First-principles data

1. Sn4AtI7 (Cm, No. 8): SCAN+rVV10 (remark: doubtful: it includes the strain energy of another functional's geometry) heat of formation -0.70 eV atom⁻¹
2. Ir2PtNi (I-4m2, No. 119): WC average band velocity magnitude at EF 3.398 10⁵ m/s
3. TiTa2NbS8 (P2/m, No. 10), [100]–[001] shear strain: +3.6%: HSE06+D3(BJ) density of states N(E) averaged over approximately EF ± 0.4 eV 0.348 states/eV per atom, energy difference ΔE with respect to the unstrained lattice 2.268 meV atom⁻¹, shear component of the stress tensor 1.119 GPa
4. SrInAs (P-6m2, No. 187): PET-OMAD-S (machine-learned potential) (remark: doubtful: the cell is unstable against strain in DFT) C11 54.01 GPa, C12 73.24 GPa, C13 17.36 GPa, C33 48.70 GPa, C44 18.79 GPa